Simulation summary

A neutral Si vacancy in a sheet of SiTe<sub>2</sub> (simulation box of 24 atoms) was studied in r²SCAN, where its E<sub>vac</sub> − E<sub>CBM</sub> equals 3.85 eV.